Mg₄MnPd₅(110) surface (space group P4/mmm), 8.5 Å thick film by r2SCAN (remark: not the ground state) → work function 4.06 eV
ordered InAs₀.₂₅Sb₀.₇₅(010) surface (space group C2/m), 10.4 Å thick film by HSE06 → work function 4.55 eV
Nb₂CSe₂, nitrogen substituting for carbon in a sheet, on 1 of 9 sublattice sites by r2SCAN → work function 5.16 eV
ZrCoSi(100) surface (space group P4/nmm), 9.3 Å thick film by r2SCAN → work function 3.88 eV
MgIrZn, (110) film, about 9 Å thick, with Al for the outermost Mg by PBEsol → work function 4.84 eV
AgCu5 (space group P4/mmm), (110) surface, 7.5 Å film by HISS → work function 4.29 eV
CaCuAl, thin film exposing the (100) face, thickness t ≈ 14 Å (ordered-cell indices) by HSE06 → work function 3.88 eV
Ti₆SnSb₂, thin film exposing the (10-10) face, thickness t ≈ 12 Å (ordered-cell indices), Ta substitution at the outermost Ti sites by HSE06 → work function 4.23 eV
MoNi₈(100) surface (space group I4/mmm), 7.4 Å thick film by AM05 → work function 4.49 eV
In₈Sn₃(100) surface (space group C2/m), 5.1 Å thick film by HSE06 → work function 4.12 eV
Mg2ZrIr3 (space group Cmmm), (010) surface, 20.1 Å film by HSE06 → work function 4.41 eV
RuIrCu, thin film exposing the (101) face, approximately 10 Å thick by vdW-DF-C09 → work function 4.70 eV
MoP2 (space group Cmc21), (100) surface, 4.7 Å film by MS-PBEl → work function 4.22 eV
Y₂SnC(11-20) surface (space group R-3m), 5.4 Å thick film by LDA → work function 3.08 eV
WV₂O₆(001) surface (space group P4₂/mnm), 12.9 Å thick film by r2SCAN → work function 3.83 eV
CuGe₂P₃(100) surface (space group Imm2), 7.6 Å thick film by rev-vdW-DF2 → work function 5.18 eV